{"compound": "Co2Ni3Cu", "space_group": "P4/mmm", "method": "SevenNet-0 (machine-learned potential)", "volume per atom [Å³/atom]": 11.3}
{"compound": "MgZn4Se5", "space_group": "I-4", "method": "DD-PBE0", "theoretical largest spacing between adjacent energy levels near the Fermi level [eV]": 2.650, "theoretical energy gap between occupied and unoccupied states [eV]": 2.650}
{"compound": "hexagonal titanium diboride", "system": "Re_Ti center, 1 out of 8", "method": "hybrid DFT (HSE06)", "near-Fermi-level density of states (DOS, window half-width ≈ 0.4 eV) [states/eV per atom]": 0.198}
{"compound": "LuPtP", "space_group": "P-6m2", "method": "DFT (r2SCAN)", "length of lattice vector a [angstrom]": 4.066, "length of lattice vector c [angstrom]": 3.809, "density ρ [g cm⁻³]": 12.21, "mean nearest-neighbour (NN) spacing [angstrom]": 2.573, "shortest interatomic distance [angstrom]": 2.347}